We ran SOGGA on tetragonal Ca₂Ir₂GaSi (P4mm, #99) and found that its density of electronic states g(E) within roughly 0.4 eV on either side of the Fermi level is 0.416 states/eV per atom.

We ran r2SCAN on the (101̄0) rhombohedral MgVN₂ surface (R3̄m, #166) (slab thickness = 5.0 Å) and found that its work function Φ is 3.74 eV.

When As_S (q = 0) in rhombohedral La₈AsTe₄S₃ (R3̄m, #166) (32-atom supercell, elemental reference states) is calculated with LDA (remark: doubtful: it includes the strain energy of another functional's geometry), the E_form is 1.09 eV.

When a neutral Ag vacancy in Sc4RuAg (P4/mmm) (24-atom cell, from the pure elements) is calculated with r2SCAN+SOC, the E_form is 1.44 eV.

When Co2Ga2Sn (P-3m1) is calculated with PBEsol, the ΔE_f is -0.20 eV atom⁻¹.

When the (112̄0) hexagonal Ag₃Cu surface (P6̄m2, #187) (slab thickness = 7.0 Å) is calculated with PBEsol (remark: doubtful: the cells may differ in a second way, such as a distortion that only some of them made, so their differences needn't come from the stated change), the density of electronic states g(E) within roughly 0.2 eV on either side of the Fermi level is 0.309 states/eV per atom.

When rhombohedral Ni₆ZnAl₈ (R3̄, #148) is calculated with r2SCAN, the lattice parameter along the a axis is 6.936 Å and the unit-cell parameter c is 14.60 Å.

We ran LAK on C_N (site 1 of 4) in hexagonal ordered Ta₀.₃₇₅Nb₀.₆₂₅N (P6̄m2, #187) (with 12.5% carbon) and found that its density of electronic states g(E) within roughly 0.4 eV on either side of the Fermi level is 0.209 states/eV per atom.

We ran r2SCAN on Pb_Bi in monoclinic Cu₂BiO₄ (C2/c, #15) (sublattice concentration 1/4) and found that its density of electronic states g(E) within roughly 0.4 eV on either side of the Fermi level is 0.323 states/eV per atom, its electron spin polarization in an energy window around E_F is 36.85 % and its maximum spin magnetic moment on a single atom is 0.366 Bohr magnetons.

We ran optB88-vdW on a neutral C vacancy (site 5 of 5) in NbSi4C5 (P3m1) (70-atom cell, from the pure elements) (remark: doubtful: it includes the strain energy of another functional's geometry) and found that its E_form is 4.36 eV.

When cubic Ti₆Ni₇Al₁₆ (Fm3̄m, #225) is calculated with LDA (remark: doubtful: it includes the strain energy of another functional's geometry), the ΔE_f is -0.59 eV atom⁻¹.

We ran SCAN+rVV10 on Cd_Mg in tetragonal Mg₂TaPt₃ (P4/mmm, #123) (sublattice concentration 1/8) (remark: doubtful: it includes the strain energy of another functional's geometry) and found that its energy of substitution is 1.29 eV.

We ran PET-MAD-S 1.6 (machine-learned potential) on monoclinic ordered Si₁.₅Ge₀.₅C (Cm, #8) and found that its ΔE_f is 0.30 eV atom⁻¹.

When Li_Al in trigonal Co₂AlSi₂ (P3̄m1, #164) (with 11.1% lithium) is calculated with r2SCAN, the density of electronic states g(E) within roughly 0.4 eV on either side of the Fermi level is 0.393 states/eV per atom.

When V_As (q = 0) in rhombohedral ordered HfAs₀.₅P₀.₅ (R3m, #160) (52-atom supercell, elemental reference states) is calculated with r2SCAN, the E_form is 4.01 eV.

We ran PET-MAD-S 1.6 (machine-learned potential) on W substituting for Si in Hf5Si3 (P63/mcm) (1 in 12) and found that its energy of substitution is 3.04 eV.

We ran MACE-MPA-0 (machine-learned potential) on Oᵢ (q = 0) in monoclinic MgCd₂Zn₃Se₆ (Cm, #8) (36-atom supercell, elemental reference states) and found that its E_form is -0.32 eV.

When the (010) orthorhombic VWAsP surface (Pmn2₁, #31) (slab thickness = 5.7 Å) is calculated with SevenNet-0 (machine-learned potential), the γ_surf is 1.54 J/m2.

We ran PBEsol on the (100) tetragonal MgMnPd₆ surface (I4mm, #107) (slab thickness = 9.7 Å) and found that its γ_surf is 1.81 J/m2.

When Hf_In (11-fold site) in trigonal Pt₂In₃ (P3̄m1, #164) (with 11.1% hafnium) is calculated with r2SCAN, the lattice parameter along the a axis is 4.573 Å, the unit-cell parameter c is 5.593 Å, the mean distance between the dopant and its 11 nearest neighbours is 3.004 Å and the lattice volume change on a per-atom basis is 0.702 %.

We ran LDA on Se_Te in trigonal Sc₆IrTe₂ (P31m, #157) (sublattice concentration 1/12) (remark: doubtful: it includes the strain energy of another functional's geometry) and found that its energy of substitution is -0.52 eV.

We ran rev-vdW-DF2 on the (10-10) surface of kotulskite (PdTe) (P63/mmc) (7.2 Å film) and found that its density of electronic states g(E) within roughly 0.2 eV on either side of the Fermi level is 0.588 states/eV per atom.

When Se_Bi in rhombohedral Rb₂KAu₃Bi₂ (R3̄m, #166) (sublattice concentration 1/8) is calculated with MVS, the calculated largest energy gap near the Fermi level is 0.768 eV and the calculated ε(lowest unoccupied) − ε(highest occupied) is 0.000 eV.

When a (100)-cut slab of Fe₇Ni₃ (thickness ≈ 13 Å, indexed as {110} in the underlying cubic cell, Ru substituted for the outermost Fe) is calculated with PBEsol, the work function Φ is 4.66 eV.